First-principles data

Crystal, Symmetry, Theory, Remark, Magnetic moment [μ_B/atom]
Al3CTa5, P63/mcm, r²SCAN, -, 0.00
Li2S4SiSn, I-42m, r²SCAN, -, 0.00
UNi2Si2, I4/mmm, r²SCAN, -, 0.00
Al2Te6Zn3, R3, HSEsol, -, 0.00
B2LaNi2, I4/mmm, r²SCAN, -, 0.00
CaSTeZn, R3m, r2SCAN+rVV10, -, 0.00
AlCa2O6Ta, P21/c, r2SCANh, -, 0.00
O6Ti2W, P-31m, r2SCAN+U, -, 0.22
BaLu2Te4, Pnma, r2SCAN+rVV10, -, 0.00
double perovskite CaO6Sr2W, P21/c, HSE, -, 0.00
As2Mg2Zn, P3m1, HSE, -, 0.00
C-type O3Pm2, -, r2SCAN+rVV10, 4f moments left out, 0.00